PET-MAD-S 1.6 (machine-learned potential) predicts that Br2Sr2Te (space group P-3m1) has a volume per atom of 36.7 A^3/atom.